{"compound": "TaTiC2", "space_group": "Pmmn", "method": "r²SCAN", "density [g/cm³]": 9.817, "average nearest-neighbor distance ⟨dNN⟩ [angstrom]": 2.189, "unit-cell edge length a [angstrom]": 3.119, "unit cell dimension b [angstrom]": 4.405, "c-axis length [angstrom]": 6.227, "average distance from the Ti site to its 6 nearest neighbors [angstrom]": 2.196}
{"compound": "BaSrZnMoO₆", "space_group": "F4̄3m", "method": "HSE", "density [g/cm³]": 6.226, "average nearest-neighbor distance ⟨dNN⟩ [angstrom]": 2.109, "unit-cell edge length a [angstrom]": 8.013, "average distance from the Mo site to its 6 nearest neighbors [angstrom]": 1.902}
{"compound": "AgAu₅In₂", "space_group": "I4/mmm", "method": "r²SCAN", "density [g/cm³]": 14.90, "average nearest-neighbor distance ⟨dNN⟩ [angstrom]": 2.921}
{"compound": "KNaCa₂I₂Br₄", "space_group": "Amm2", "method": "r²SCAN", "density [g/cm³]": 3.508, "average nearest-neighbor distance ⟨dNN⟩ [angstrom]": 3.022, "unit-cell edge length a [angstrom]": 11.52, "unit cell dimension b [angstrom]": 4.228, "c-axis length [angstrom]": 13.91, "average distance from the I site to its first coordination shell [angstrom]": 3.154}
{"compound": "MoSeTe", "space_group": "P3m1", "method": "rVV10", "density [g/cm³]": 7.045, "average nearest-neighbor distance ⟨dNN⟩ [angstrom]": 2.651, "unit-cell edge length a [angstrom]": 3.462, "c-axis length [angstrom]": 6.870, "average distance from the Mo site to its 6 nearest neighbors [angstrom]": 2.687}
{"compound": "Sc₂ZrPdPt₂", "space_group": "C2/c", "method": "r²SCAN", "density [g/cm³]": 10.01, "average nearest-neighbor distance ⟨dNN⟩ [angstrom]": 2.740, "unit-cell edge length a [angstrom]": 5.535, "unit cell dimension b [angstrom]": 15.11, "c-axis length [angstrom]": 5.537, "β (conventional cell) [°]": 103.7}
{"compound": "Sn₃GeS₄", "space_group": "Pm", "method": "r2SCAN+rVV10", "density [g/cm³]": 4.872, "average nearest-neighbor distance ⟨dNN⟩ [angstrom]": 2.552, "unit-cell edge length a [angstrom]": 4.439, "unit cell dimension b [angstrom]": 3.873, "c-axis length [angstrom]": 11.04, "β (conventional cell) [°]": 90.11}
{"compound": "MgCuGa", "space_group": "I4mm", "method": "r²SCAN", "density [g/cm³]": 5.586, "average nearest-neighbor distance ⟨dNN⟩ [angstrom]": 2.618, "unit-cell edge length a [angstrom]": 3.144, "c-axis length [angstrom]": 9.478, "average distance from the Cu site to its 14 nearest neighbors [angstrom]": 2.889}
{"compound": "Li2HgSiSSe3", "space_group": "Cm", "method": "HSE", "density [g/cm³]": 4.597, "average nearest-neighbor distance ⟨dNN⟩ [angstrom]": 2.321, "unit-cell edge length a [angstrom]": 8.001, "unit cell dimension b [angstrom]": 8.087, "c-axis length [angstrom]": 6.941, "β (conventional cell) [°]": 124.6}
{"compound": "Ba₃Cu₂AgO₆", "space_group": "C2/m", "method": "r²SCAN", "density [g/cm³]": 6.565, "average nearest-neighbor distance ⟨dNN⟩ [angstrom]": 2.163, "unit-cell edge length a [angstrom]": 9.480, "unit cell dimension b [angstrom]": 5.767, "c-axis length [angstrom]": 6.898, "β (conventional cell) [°]": 94.60}
{"compound": "orthorhombic CuGeO3", "space_group": "Pmma", "method": "r2SCAN+rVV10", "remark": "not the ground state", "density [g/cm³]": 5.251, "average nearest-neighbor distance ⟨dNN⟩ [angstrom]": 1.789, "measured": "density 5.1 g/cm³ (300 K)"}
{"compound": "KRuO₃", "space_group": "P4/mmm", "method": "r²SCAN", "density [g/cm³]": 5.397, "average nearest-neighbor distance ⟨dNN⟩ [angstrom]": 2.091, "unit-cell edge length a [angstrom]": 3.854, "c-axis length [angstrom]": 3.898, "average distance from the Ru site to its 5 nearest neighbors [angstrom]": 1.931}
{"compound": "Sb₄SeS", "space_group": "P1̄", "method": "r2SCAN+rVV10", "density [g/cm³]": 5.192, "average nearest-neighbor distance ⟨dNN⟩ [angstrom]": 2.630, "unit-cell edge length a [angstrom]": 6.054, "unit cell dimension b [angstrom]": 7.656, "c-axis length [angstrom]": 9.089, "average distance from the Sb site to its 3 nearest neighbors [angstrom]": 2.761}
{"compound": "ScInSb₂S₆", "space_group": "R3m", "method": "r2SCAN+rVV10", "density [g/cm³]": 4.269, "average nearest-neighbor distance ⟨dNN⟩ [angstrom]": 2.622, "unit-cell edge length a [angstrom]": 3.820, "c-axis length [angstrom]": 55.01, "average distance from the S site to its first coordination shell [angstrom]": 2.706}
{"compound": "Cu₂CdGeSe₂S₂", "space_group": "P1", "method": "r²SCAN", "density [g/cm³]": 5.171, "average nearest-neighbor distance ⟨dNN⟩ [angstrom]": 2.340, "unit-cell edge length a [angstrom]": 5.544, "unit cell dimension b [angstrom]": 5.547, "c-axis length [angstrom]": 6.785, "Se–neighbour distance averaged over the 4 closest atoms [angstrom]": 2.479}
{"compound": "WAs₂", "space_group": "P6₄22", "method": "GGA-PBEsol", "density [g/cm³]": 11.60, "average nearest-neighbor distance ⟨dNN⟩ [angstrom]": 2.691, "unit-cell edge length a [angstrom]": 4.685, "c-axis length [angstrom]": 7.537, "average distance from the W site to its 10 nearest neighbors [angstrom]": 2.763}
{"compound": "CaMgS₂O₈", "space_group": "R3̄", "method": "r²SCAN", "density [g/cm³]": 3.196, "average nearest-neighbor distance ⟨dNN⟩ [angstrom]": 1.633, "unit-cell edge length a [angstrom]": 4.720, "c-axis length [angstrom]": 20.73, "average distance from the Ca site to its 12 nearest neighbors [angstrom]": 2.747}
{"compound": "Sc₃AgGa₂", "space_group": "P4/mmm", "method": "r²SCAN", "density [g/cm³]": 5.536, "average nearest-neighbor distance ⟨dNN⟩ [angstrom]": 2.901, "unit-cell edge length a [angstrom]": 3.359, "c-axis length [angstrom]": 10.16, "average distance from the Ag site to its 8 nearest neighbors [angstrom]": 2.953}
{"compound": "SnCdSeTe", "space_group": "Pmc2₁", "method": "rVV10", "density [g/cm³]": 6.103, "average nearest-neighbor distance ⟨dNN⟩ [angstrom]": 2.888, "unit-cell edge length a [angstrom]": 4.455, "unit cell dimension b [angstrom]": 4.484, "c-axis length [angstrom]": 11.93, "average distance from the Cd site to its 3 nearest neighbors [angstrom]": 2.868}
{"compound": "CaMg₃C₄N₈", "space_group": "R3̄m", "method": "r²SCAN", "density [g/cm³]": 2.429, "average nearest-neighbor distance ⟨dNN⟩ [angstrom]": 1.483, "unit-cell edge length a [angstrom]": 6.734, "c-axis length [angstrom]": 14.26, "Mg–neighbour distance averaged over the 6 closest atoms [angstrom]": 2.223, "Ca–neighbour distance averaged over the 6 closest atoms [angstrom]": 2.384}
{"compound": "NbRuPtCu", "space_group": "Pmmm", "method": "GGA-PBEsol", "density [g/cm³]": 13.28, "average nearest-neighbor distance ⟨dNN⟩ [angstrom]": 2.623, "unit-cell edge length a [angstrom]": 3.610, "unit cell dimension b [angstrom]": 3.806, "c-axis length [angstrom]": 4.120, "average distance from the Pt site to its 12 nearest neighbors [angstrom]": 2.722}
{"compound": "NbSnO₄", "space_group": "P2₁3", "method": "r²SCAN", "density [g/cm³]": 5.201, "average nearest-neighbor distance ⟨dNN⟩ [angstrom]": 1.876, "unit-cell edge length a [angstrom]": 7.060, "average distance from the Nb site to its 4 nearest neighbors [angstrom]": 1.845}
{"compound": "Ta5W4", "space_group": "P-3m1", "method": "r²SCAN", "density [g/cm³]": 17.87, "average nearest-neighbor distance ⟨dNN⟩ [angstrom]": 2.734, "unit-cell edge length a [angstrom]": 4.589, "c-axis length [angstrom]": 8.359, "average distance from the Ta site to its 8 nearest neighbors [angstrom]": 2.813}
{"compound": "La3Au3SbP2H3", "space_group": "R3", "method": "HSE", "density [g/cm³]": 8.801, "average nearest-neighbor distance ⟨dNN⟩ [angstrom]": 2.178, "unit-cell edge length a [angstrom]": 7.511, "c-axis length [angstrom]": 13.84, "average distance from the P site to its 3 nearest neighbors [angstrom]": 2.487}
{"compound": "Be₅S₄Te", "space_group": "I4̄m2", "method": "r²SCAN", "density [g/cm³]": 3.137, "average nearest-neighbor distance ⟨dNN⟩ [angstrom]": 2.158, "unit-cell edge length a [angstrom]": 3.568, "c-axis length [angstrom]": 25.02, "average distance from the Be site to its 4 nearest neighbors [angstrom]": 2.182}
{"compound": "Hf₄SbC₂As", "space_group": "P6̄m2", "method": "r²SCAN", "density [g/cm³]": 11.71, "average nearest-neighbor distance ⟨dNN⟩ [angstrom]": 2.449, "unit-cell edge length a [angstrom]": 3.418, "c-axis length [angstrom]": 13.10, "average distance from the Sb site to its 12 nearest neighbors [angstrom]": 3.205}
{"compound": "MgZrNi4", "space_group": "F-43m", "method": "r²SCAN", "density [g/cm³]": 7.390, "average nearest-neighbor distance ⟨dNN⟩ [angstrom]": 2.533, "unit-cell edge length a [angstrom]": 6.803, "average distance from the Zr site to its 16 nearest neighbors [angstrom]": 2.853}
{"compound": "CsNa₂SbSe₂S₂", "space_group": "Fmm2", "method": "r²SCAN", "density [g/cm³]": 3.442, "average nearest-neighbor distance ⟨dNN⟩ [angstrom]": 2.654, "unit-cell edge length a [angstrom]": 10.32, "unit cell dimension b [angstrom]": 10.90, "c-axis length [angstrom]": 8.971, "average Se nearest-neighbor distance [angstrom]": 2.486}
{"compound": "CuPd₃Ni₄", "space_group": "R3̄m", "method": "r²SCAN", "density [g/cm³]": 10.15, "average nearest-neighbor distance ⟨dNN⟩ [angstrom]": 2.599, "unit-cell edge length a [angstrom]": 5.256, "c-axis length [angstrom]": 12.66, "Pd–neighbour distance averaged over the 12 closest atoms [angstrom]": 2.614, "Cu–neighbour distance averaged over the 12 closest atoms [angstrom]": 2.614}
{"compound": "In₃AsSb₂", "space_group": "P3m1", "method": "r²SCAN", "density [g/cm³]": 5.564, "average nearest-neighbor distance ⟨dNN⟩ [angstrom]": 2.741, "unit-cell edge length a [angstrom]": 4.535, "c-axis length [angstrom]": 11.11, "average distance from the In site to its 4 nearest neighbors [angstrom]": 2.778}
{"compound": "BeZnS₂", "space_group": "Pmc2₁", "method": "r²SCAN", "density [g/cm³]": 3.405, "average nearest-neighbor distance ⟨dNN⟩ [angstrom]": 2.168, "unit-cell edge length a [angstrom]": 3.601, "unit cell dimension b [angstrom]": 6.297, "c-axis length [angstrom]": 5.957, "minimum pair distance r_min around Zn sites [angstrom]": 2.309}
{"compound": "CdMg₇O₈", "space_group": "P3m1", "method": "r²SCAN", "density [g/cm³]": 3.459, "average nearest-neighbor distance ⟨dNN⟩ [angstrom]": 1.982, "unit-cell edge length a [angstrom]": 6.644, "c-axis length [angstrom]": 5.157, "average distance from the Cd site to its 4 nearest neighbors [angstrom]": 2.171}